crystal	symmetry	system	method	remark	result
LiAgAl₂Te₃Se	Cm	-	PBEsol	-	bulk modulus 42 GPa
WSiC₂	Pmn2₁	-	LDA	-	density of states within about 0.2 eV of the Fermi level 0.493 states/eV per atom
VRhSn	F-43m	using the TaRhSn cell parameters	PET-MAD-S 1.6+D3(BJ) (machine-learned potential)	without LO-TO splitting	highest zone-center phonon 201 cm⁻¹
Zn2Hg2SSe3	P3m1	-	LDA+SOC	-	formation energy -0.44 eV per atom